| formula | symmetry | method | calculated energy band gap [eV] |
|---|---|---|---|
| HP3-silicon disulfide | - | r2SCANh | 4.17 |
| Ni4GeSi | Pmc2_1, No. 26 | r2SCAN | 0.00 |
| CsLaMgF6 | F-43m | HSE06 | 9.19 |
| Tl2ThF6 | P-62m, No. 189 | an optimally tuned hybrid with spin-orbit coupling | 6.29 |